Calculated properties

r2SCAN run on Y2ScZrAs4 (yttrium scandium zirconium arsenide) (P2/m) (remark: metallic, and in good metals electrons carry most of the heat) finished: bulk-to-shear modulus ratio = 1.48, longitudinal sound velocity = 5.63 km/s, vt = 3.36 km/s, average sound speed v_avg = 3.72 km/s, θD = 393 K, amorphous limit of the lattice thermal conductivity = 0.87 W m-1 K-1
r2SCAN+rVV10 run on AuGaTe2 (P1) finished: barycentre of the filled part of the Te 5s band referenced to the valence band edge Ev = -11.06 eV, 5p orbital population per Te atom (occupied states) = 4.3, barycentre of the filled part of the Te 5p band referenced to the valence band edge Ev = -2.63 eV
r2SCAN run on IrCuGa (P-6m2) finished: 4p orbital population per Ga atom (occupied states) = 2.4, band center ε_4p − EF of occupied Ga states = -4.62 eV
r2SCAN+U run on MgTi2(PO4)3 (R-3c) finished: bulk modulus B = 136 GPa
r2SCAN run on Hf4RhCu3 (Pmmm) finished: calculated band gap Eg = 0.00 eV
r2SCAN+rVV10 run on RbNaAgAs (rubidium sodium silver arsenide) (P21/m) finished: 4p orbital population per As atom (occupied states) = 4.5, barycentre of the filled part of the As 4p band referenced to the valence band edge Ev = -1.22 eV
r2SCAN run on Zr5Ga2Se2 (zirconium gallium selenide) (Cmce) finished: interband ε2 averaged over 800–2500 nm = 37
r2SCAN+U run on Ag5Cr2F12 (silver chromium fluoride) (C2/m) finished: electron band mass = 7.00 m0
r2SCAN run on LaYMg6 intermetallic (P-6m2) finished: V/N = 26.2 Å^3/atom
r2SCAN+rVV10 run on Sr3AgGa (Cmcm) finished: imaginary dielectric function ε2 (interband only) at 3 eV = 5.1, imaginary dielectric function ε2 (interband only) at 5 eV = 4.0
r2SCAN run on Sc2GaAl2 (Amm2) finished: average Bader volume per Sc atom = 12.4 Å^3, average Bader volume per Ga atom = 25.4 Å^3, average Bader volume per Al atom = 20.8 Å^3
r2SCAN run on Sc3Au2Hg3 intermetallic (P-62m) finished: density of states at the Fermi energy including spin-orbit interaction = 0.66 per eV per atom